DFT results

With HISS, we obtain for PbCaF6 (Fm-3m, no. 225) (at 8 GPa) a theoretical E_g of 7.57 eV.
With PET-MAD-S 1.6+D3(BJ) (machine-learned potential), we obtain for Ba2ZnP2 (Ibam) a volume per atom of 27.7 Å^3/atom.
Calculations on ordered Zn0.75Cd0.25S0.25Se0.5Te0.25 (P1, no. 1) (+0.8% uniaxial strain along [001]) with Stillinger-Weber (force field) yield a strain energy of 0.431 meV atom⁻¹ and a longitudinal stress in uniaxial tension (+) or compression (−) of 0.700 GPa.
With DFT (PBEsol), we obtain for Ta4AsP7 (P1) a highest zone-center phonon frequency of the computed cell of 433.4 1/cm and a formation energy referenced to the C2/m phases of TaP2 and TaAs2 of 6.923 meV atom⁻¹.
Calculations on AcNaSeTe (R3m, no. 160) with DFT (PBEsol) yield a ΔE_f of -1.52 eV per atom.
Calculations on InTeS (Cmcm, no. 63) (at 4.5 GPa) with PET-OMAD-S (machine-learned potential) yield a lowest zone-center optical phonon frequency (negative if imaginary) of 38.66 1/cm.
Calculations on MnSrGe (P4/nmm, no. 129) (+2% uniaxial strain along [001]) with DFT (PBEsol) yield a lowest zone-center optical phonon frequency (negative if imaginary) of 81.04 1/cm.
Calculations on PbGe9 (I-4m2, no. 119) with MACE-MPA-0 (machine-learned potential) yield an arithmetic mean of the Voigt and Reuss shear moduli of 29.53 GPa, an E_VRH of 76.25 GPa, a C11 of 110.2 GPa, a C12 of 27.74 GPa, a C13 of 46.45 GPa and a C33 of 86.19 GPa.
Calculations on NiLaAs (I41md, no. 109) with DFT (r2SCAN) yield a ΔE_f of -1.17 eV per atom.
With DFT (r2SCAN), we obtain for La2W4SiGe3C2 (I4mm) an a-axis length of 6.001 Å, a cell length c of 11.22 Å, a density ρ of 10.55 g/cc, an avg. NN distance r_NN of 2.354 Å and an average distance from Ge to its 5 nearest neighbors of 2.619 Å.
With DFT (r2SCAN), we obtain for GaAl3In2As4Sb2 (Cm, no. 8) (remark: doubtful: the gap is so narrow that the bands may be inverted) a conduction-band effective mass of 0.07 mₑ.
With hybrid DFT (HSE06), we obtain for RbTlSe (F-43m, no. 216) a theoretical direct gap E_g,dir of 2.252 eV.
Calculations on ordered AuGa0.5Al0.5O2 (Pnnm, no. 58) with hybrid DFT (HSE06) yield a theoretical E_g of 1.50 eV.
With PBEsol+DMFT, we obtain for V6N (P-31m) a theoretical E_g of 0.00 eV.
Calculations on ZnCu2GeTe2Se2 (P1, no. 1) with hybrid DFT (HSE06) yield a volume per atom of 24.7 Å^3/atom.
Calculations on CrHf2N3 (Immm, no. 71) (+1.5% biaxial strain in the (001) plane, other dimensions held) with AM05 yield a magnetization M of 0.40 μ_B/atom.